## C15 HfW2 (Fd-3m)
optB88-vdW results
density of states within about 0.2 eV of the Fermi level: 0.436 states/eV per atom

## NaHCl₂ (Pnnm)
vdW-DF-cx results
remark: doubtful
hole mass (harmonic mean over directions): 1.374 m_e